LDA predicts that LiCa4Ga3N6 (Im-3m) has a lowest zone-center optical phonon frequency (negative if imaginary) of -141.3 cm-1.
r²SCAN predicts that Pb4Se3Te (Pmmm) has a lowest zone-center optical phonon frequency (negative if imaginary) of -32.61 cm-1.